{"compound": "ZnAlAsS", "space_group": "R3m, #160", "method": "r2SCAN+rVV10", "magnetic moment [μB/atom]": 0.00}
{"compound": "orthorhombic MgSnN2", "method": "r2SCAN+rVV10", "magnetic moment [μB/atom]": 0.00}